## Zn3Te2Se (#71)
r²SCAN results
density: 6.676 g cm⁻³
average distance from each atom to its closest neighbor: 2.722 Å
a-axis length: 3.917 Å
b lattice parameter: 5.606 Å
cell length c: 12.01 Å
mean bond length between the Zn site and its 6 nearest neighbours: 2.806 Å